Computed values

CuO (P42/mmc), P substituting for O, 25% P; SCAN; electronic DOS in a window of about ±0.4 eV centered on the Fermi energy: 0.304 states/eV per atom
WTa2HfSi2 (Fmm2), neutral Hf-on-W antisite defect, 36-atom supercell; TM; electronic DOS in a window of about ±0.4 eV centered on the Fermi energy: 0.581 states/eV per atom
Ti4NbW3Cu4 (I4mm); DFT-r2SCAN; electronic DOS in a window of about ±0.4 eV centered on the Fermi energy: 0.632 states/eV per atom; Voigt–Reuss–Hill shear modulus: 68.19 GPa; E_VRH: 181.8 GPa; ΔE_mix vs. P4/nmm TiWCu and P4/nmm TiNbCu: 3.501 meV/atom; Voigt-Reuss-Hill Poisson ratio ν_VRH: 0.333; aggregate compressional wave velocity VP: 5.166 km/s
NbZr3C4 (Cmmm), substitutional B impurity at the C site (next to 2 Nb and 4 Zr), with 12.5% boron; optB88-vdW; electronic DOS in a window of about ±0.4 eV centered on the Fermi energy: 0.214 states/eV per atom
InPt5Ge (P4/mmm), substitutional Ag impurity at the Pt site (12-fold site), 1 out of 20; HISS; electronic DOS in a window of about ±0.4 eV centered on the Fermi energy: 0.244 states/eV per atom
orthorhombic MnNiGe (Pnma); DFT (LDA); electronic DOS in a window of about ±0.4 eV centered on the Fermi energy: 0.501 states/eV per atom; spin polarisation near the Fermi level: -31.90 %; highest spin moment of any atom: 3.344 μB
Zr6ZnBi2 (P-62m); WC; electronic DOS in a window of about ±0.4 eV centered on the Fermi energy: 0.740 states/eV per atom
TiNb7 (I4/mmm), Ta substituting for Nb (site 2 of 3), 1 in 28; optPBE-vdW; electronic DOS in a window of about ±0.4 eV centered on the Fermi energy: 1.536 states/eV per atom
Y2Mo2O7 (Fd-3m), In substituting for Mo, 1 in 8; DFT-PBEsol; electronic DOS in a window of about ±0.4 eV centered on the Fermi energy: 0.296 states/eV per atom; spin polarisation near the Fermi level: 87.89 %; total spin magnetic moment of the cell: 13 μB; highest spin moment of any atom: 1.232 μB
TiCu2Al (P63/mmc), neutral Ti-on-Al antisite, 32-atom cell; DFT-HSE06; electronic DOS in a window of about ±0.4 eV centered on the Fermi energy: 0.383 states/eV per atom
La3N2S (P-3m1); r2SCAN+SOC; electronic DOS in a window of about ±0.4 eV centered on the Fermi energy: 0.263 states/eV per atom
AuNiPd2 (P4/mmm), substitutional Hg impurity at the Au site, 1 out of 8; DFT-r2SCAN; electronic DOS in a window of about ±0.4 eV centered on the Fermi energy: 0.768 states/eV per atom; total spin magnetic moment of the cell: 11.91 μB; highest spin moment of any atom: 1.048 μB
Ir3Ti2Ca (P4/mmm), neutral Ca interstitial, 54-atom supercell; DFT-HSE06 (remark: doubtful); electronic DOS in a window of about ±0.4 eV centered on the Fermi energy: 0.310 states/eV per atom
Al6CuRh5 (Immm); DFT-HSE06; electronic DOS in a window of about ±0.4 eV centered on the Fermi energy: 0.238 states/eV per atom
CaMg4Sn3 (P4/mmm); AM05; electronic DOS in a window of about ±0.4 eV centered on the Fermi energy: 0.275 states/eV per atom
Pt4Cr (C2/m), neutral Cr-site vacancy, 30-atom supercell; DFT-r2SCAN; electronic DOS in a window of about ±0.4 eV centered on the Fermi energy: 1.152 states/eV per atom; spin polarisation near the Fermi level: 4.89 %; total spin magnetic moment of the cell: 3.503 μB; highest spin moment of any atom: 3.220 μB
Zn4CaGe3 (P4/mmm), substitutional Ga impurity at the Ge site (5-fold site), 1 out of 12; DFT-HSE06; electronic DOS in a window of about ±0.4 eV centered on the Fermi energy: 0.150 states/eV per atom
GeSi15 (R3), P substituting for Si (site 5 of 7), 1 in 30; r2SCAN+SOC; electronic DOS in a window of about ±0.4 eV centered on the Fermi energy: 0.181 states/eV per atom
IrCs2F2Br4 (C2/m); DFT-PBEsol; electronic DOS in a window of about ±0.4 eV centered on the Fermi energy: 0.511 states/eV per atom; spin polarisation near the Fermi level: -49.67 %; highest spin moment of any atom: 0.505 μB
Cu4Ba3Sb4 (C2/m); WC; electronic DOS in a window of about ±0.4 eV centered on the Fermi energy: 0.239 states/eV per atom
Al5FeSc (P4/mmm), neutral Sc-on-Al antisite defect (12-fold site), 28-atom supercell; v2-sregTM (remark: doubtful: the average over energy may be far from the value at the Fermi level itself, and can even change the other way); electronic DOS in a window of about ±0.4 eV centered on the Fermi energy: 0.499 states/eV per atom
NiRhMg4 (I422), neutral Ni-on-Mg antisite defect, 24-atom supercell; DFT-PBEsol; electronic DOS in a window of about ±0.4 eV centered on the Fermi energy: 0.586 states/eV per atom
Al4Mo9Nb3 (P-4m2); DFT-r2SCAN; electronic DOS in a window of about ±0.4 eV centered on the Fermi energy: 0.502 states/eV per atom
In4MnCaSe8 (R3m); DFT-HSE06; electronic DOS in a window of about ±0.4 eV centered on the Fermi energy: 0.092 states/eV per atom; spin polarisation near the Fermi level: 95.47 %; highest spin moment of any atom: 4.507 μB